Calculated properties

| Crystal | Case | Theory | Remark | Quadrupole coupling C_Q of ²H [MHz] | Field-gradient asymmetry η |
|---|---|---|---|---|---|
| amorphous GaZnO_x (Ga/Zn = 5/1) | H atom (neighbours Ga at 1.54 Å (which has 4 O); nearest O at 2.40 and 2.72 Å) at an O vacancy holding one H (charge -1; as H on metal; the missing O was bonded to 3 Ga; nearest metals Ga at 1.6 Å, Ga at 1.7 Å, Ga at 2.1 Å, Ga at 3.2 Å and Ga at 3.6 Å) | HSE06 on r2SCAN geometries | such values missed their lab check, which had only other elements; a learned potential made the glass; metals trap two of the electrons | 0.078 | 0.08 |